Calculated properties

We ran RPBE on rescaled r2SCAN geometries on an extra He atom in amorphous Ta2N (mean over cells, without zero-point energy) (remark: not checked against measurements; a cell of the glass isn't fully settled; the settled glass's own saddles weren't calculated, which makes the barrier unsure; a most stable site has a host atom moved to another place, and a lower one may have been missed; one hop may have a higher saddle; for H in metallic glasses such barriers are mostly above the measured ones; a learned potential made the glass) and found that its activation energy for diffusion is 2.78 eV.
When an added chlorine atom in amorphous W2C (in one cell, at the highest saddle of the easiest endless path, with nearby atoms W 2.28, W 2.35, W 2.35, W 2.40, C 2.41, C 2.48, W 2.88 Å away, without zero-point energy) is calculated with RPBE on rescaled r2SCAN geometries (remark: not checked against measurements; a site's energy may be too low, if the glass itself settled; a most stable site has a host atom moved to another place, and a lower one may have been missed; for H in metallic glasses such barriers are mostly above the measured ones; a learned potential made the glass), the activation energy for diffusion is 3.54 eV.
We ran RPBE on rescaled r2SCAN geometries on an added bromine atom in amorphous Ta2N (in one cell, at the highest saddle of the easiest endless path, with nearby atoms Ta 2.47, Ta 2.51, Ta 2.52, Ta 2.56, Ta 2.58, Ta 2.76 Å away, without zero-point energy) (remark: not checked against measurements; a site's energy may be too low, if the glass itself settled; a most stable site has a host atom moved to another place, and a lower one may have been missed; for H in metallic glasses such barriers are mostly above the measured ones; a learned potential made the glass) and found that its activation energy for diffusion is 4.13 eV.
When an added argon atom in amorphous Ta36Si14N50 (in one cell, at the highest saddle of the easiest endless path, with nearby atoms N 2.45, N 2.46, Ta 2.52, N 2.54, N 2.56, Ta 2.58, Ta 2.64, Ta 3.09 Å away, without zero-point energy) is calculated with PBEsol on rescaled r2SCAN geometries (remark: not checked against measurements; the glass itself settled at a site, which makes this unsure; the chain of hops may not join up in DFT; for H in metallic glasses such barriers are mostly above the measured ones; a learned potential made the glass), the activation energy for diffusion is 4.79 eV.
When an extra N atom in amorphous Ta50Si20N30 (mean over cells, without zero-point energy) is calculated with r²SCAN (remark: not checked against measurements; the glass itself settled at a site, which makes this unsure; exchange with the host's own atoms wasn't searched, and may be easier; for H in metallic glasses such barriers are mostly above the measured ones; a learned potential made the glass), the activation energy for diffusion is 2.27 eV.
We ran r²SCAN on an added chlorine atom in amorphous Ta50C25N25 (averaged over supercells, no ZPE correction) (remark: not checked against measurements; a site's energy may be too low, if the glass itself settled; a most stable site has a host atom moved to another place, and a lower one may have been missed; the glass itself settled at a site, which makes this unsure; for H in metallic glasses such barriers are mostly above the measured ones; a learned potential made the glass) and found that its activation energy for diffusion is 4.55 eV.
We ran PBEsol on rescaled r2SCAN geometries on an added oxygen atom in amorphous W2C (without zero-point correction, top of the lowest-barrier long-range migration path in one cell, tungsten neighbors at 1.91, 1.93 and 1.96 Å) (remark: not checked against measurements; a most stable site has a host atom moved to another place, and a lower one may have been missed; for H in metallic glasses such barriers are mostly above the measured ones; a learned potential made the glass) and found that its activation energy for diffusion is 3.62 eV.
When an added fluorine atom in amorphous W2C (in one cell, at the highest saddle of the easiest endless path, with nearby atoms W 2.13, W 2.18, W 2.24, C 2.26, C 2.40, W 2.48, W 2.65, W 2.72 Å away, without zero-point energy) is calculated with PBEsol on rescaled r2SCAN geometries (remark: not checked against measurements; a most stable site has a host atom moved to another place, and a lower one may have been missed; for H in metallic glasses such barriers are mostly above the measured ones; a learned potential made the glass), the activation energy for diffusion is 2.27 eV.
When an added nitrogen atom in amorphous Mo2C (averaged over supercells, no ZPE correction) is calculated with r²SCAN (remark: not checked against measurements; a saddle's energy may be too low, if the glass itself settled; a most stable site has a host atom moved to another place, and a lower one may have been missed; a cell of the glass isn't fully settled; the settled glass's own saddles weren't calculated, which makes the barrier unsure; for H in metallic glasses such barriers are mostly above the measured ones; a learned potential made the glass), the activation energy for diffusion is 2.44 eV.
When an extra C atom in amorphous Ta4N5 (mean over cells, without zero-point energy) is calculated with RPBE on rescaled r2SCAN geometries (remark: not checked against measurements; a most stable site has a host atom moved to another place, and a lower one may have been missed; an unconverged hop may be higher; a cell of the glass isn't fully settled; the settled glass's own saddles weren't calculated, which makes the barrier unsure; for H in metallic glasses such barriers are mostly above the measured ones; a learned potential made the glass), the activation energy for diffusion is 3.90 eV.
We ran r²SCAN on an added sulfur atom in amorphous TiSi (single periodic cell, highest barrier point of the easiest cell-spanning diffusion path, surrounded by Si at 2.20 Å and three Ti at 2.25, 2.32, 2.33 Å, static energies without ZPE) (remark: not checked against measurements; a site's energy may be too low, if the glass itself settled; a most stable site has a host atom moved to another place, and a lower one may have been missed; one hop may have a higher saddle; an unconverged hop may be higher; for H in metallic glasses such barriers are mostly above the measured ones; a learned potential made the glass) and found that its activation energy for diffusion is 2.88 eV.
When an added helium atom in amorphous Ti35Al15N50 (in one cell, at the highest saddle of the easiest endless path, with nearby atoms N 1.95, N 2.04, Ti 2.18, Ti 2.27, Ti 2.60 Å away, without zero-point energy) is calculated with RPBE on rescaled r2SCAN geometries (remark: not checked against measurements; the glass itself settled at a site, which makes this unsure; for H in metallic glasses such barriers are mostly above the measured ones; a learned potential made the glass), the activation energy for diffusion is 1.92 eV.
We ran r²SCAN on an added fluorine atom in amorphous Ru37Ta37N26 (one model cell, saddle point controlling the easiest unbounded migration path, neighbouring Ta (2.07, 2.12 Å) and Ru (2.17 Å), no ZPE) (remark: not checked against measurements; a most stable site has a host atom moved to another place, and a lower one may have been missed; for H in metallic glasses such barriers are mostly above the measured ones; a learned potential made the glass) and found that its activation energy for diffusion is 2.90 eV.
We ran PBEsol on rescaled r2SCAN geometries on an extra B atom in amorphous Ta2N (mean over cells, without zero-point energy) (remark: not checked against measurements; a most stable site has a host atom moved to another place, and a lower one may have been missed; an unconverged hop may be higher; a site's energy may be too low, if the glass itself settled; for H in metallic glasses such barriers are mostly above the measured ones; a learned potential made the glass) and found that its activation energy for diffusion is 3.11 eV.
When an added boron atom in amorphous Ti37Al27C36 (in one cell, at the highest saddle of the easiest endless path, with nearby atoms Al 2.01, Al 2.03, Al 2.20, Al 2.29, Ti 2.29 Å away, without zero-point energy) is calculated with PBEsol on rescaled r2SCAN geometries (remark: not checked against measurements; a most stable site has a host atom moved to another place, and a lower one may have been missed; for H in metallic glasses such barriers are mostly above the measured ones; a learned potential made the glass), the activation energy for diffusion is 2.51 eV.
When an added helium atom in amorphous Ti37Al27C36 (in one cell, at the highest saddle of the easiest endless path, with nearby atoms Al 2.14, Al 2.15, Al 2.20, C 2.24, C 2.35, Ti 2.51, Ti 2.53, Ti 2.95, Ti 3.17, Ti 3.20 Å away, without zero-point energy) is calculated with PBEsol on rescaled r2SCAN geometries (remark: not checked against measurements; a site's energy may be too low, if the glass itself settled; a cell of the glass isn't fully settled; the settled glass's own saddles weren't calculated, which makes the barrier unsure; a most stable site has a host atom moved to another place, and a lower one may have been missed; for H in metallic glasses such barriers are mostly above the measured ones; a learned potential made the glass), the activation energy for diffusion is 1.21 eV.
We ran RPBE on rescaled r2SCAN geometries on an added nitrogen atom in amorphous W64B20N16 (single-cell result, rate-determining transition state of the easiest path percolating through the periodic cell, local environment B 1.41, W 2.02, W 2.06 Å, without zero-point energy) (remark: not checked against measurements; a site's energy may be too low, if the glass itself settled; a most stable site has a host atom moved to another place, and a lower one may have been missed; exchange with the host's own atoms wasn't searched, and may be easier; for H in metallic glasses such barriers are mostly above the measured ones; a learned potential made the glass) and found that its activation energy for diffusion is 2.62 eV.
We ran r²SCAN on an added boron atom in amorphous Ti35Si22N43 (averaged over supercells, no ZPE correction) (remark: not checked against measurements; a most stable site has a host atom moved to another place, and a lower one may have been missed; an unconverged hop may be higher; for H in metallic glasses such barriers are mostly above the measured ones; a learned potential made the glass) and found that its activation energy for diffusion is 2.34 eV.
We ran r²SCAN on an extra O atom in amorphous W39Si23N38 (in one cell, at the highest saddle of the easiest endless path, with nearby atoms Si 1.70, Si 1.76, Si 1.83, W 2.42 Å away, without zero-point energy) (remark: not checked against measurements; a site's energy may be too low, if the glass itself settled; a cell of the glass isn't fully settled; the settled glass's own saddles weren't calculated, which makes the barrier unsure; a most stable site has a host atom moved to another place, and a lower one may have been missed; a lower path may have been missed; for H in metallic glasses such barriers are mostly above the measured ones; a learned potential made the glass) and found that its activation energy for diffusion is 3.48 eV.